DFT results

Crystal & Case & Functional & Remark & Work function change on adsorption [eV] & Highest harmonic wavenumber of the adsorbate [cm-1] \\
\hline
adsorbed Al(CH3)2 on the aluminum-terminated (110) surface of Al3Ti already bearing 8.6 CH3 per square nanometer & 1.4 nm² cell & rev-vdW-DF2 & the layer rearranges into a lower form than its reference; an adsorbed state may be short-lived; the layer is metastable & 0.16 & 3072 \\